Formula  Space group  System  Method  Remark  Conduction-band effective mass [mₑ]
Se4SnZr  Cmc21  -  r2SCAN+D3(BJ)  doubtful  0.52
H2ILa  P-3m1  2D slab, 1 ML  rVV10  -  1.52
Cl4CsCu2Tl  I222  -  r2SCAN+SOC  -  1.05
Cl2F2Fr2Hg  I4/mmm  -  GGA-PBEsol  -  0.49
GaN2Y  P3121  -  r2SCAN meta-GGA  -  0.46
HfZrTi2S8  C2/m  sheet, 1 layer  r2SCAN meta-GGA  doubtful  0.51
Br2CdFTl  P21/m  -  rev-vdW-DF2  -  0.53
AuGaS2  Cc  -  r2SCAN meta-GGA  -  0.39
Al5GaSe6  Cm  -  rev-vdW-DF2  doubtful  0.42
MgHf2O5  Cmcm  -  optB88-vdW  doubtful  1.60
HgSe2Zn  Cm  -  r2SCAN meta-GGA  -  0.04
S7SeSn3Zr  Pm  2D slab, 2 layers thick  GLLB-SC  -  0.37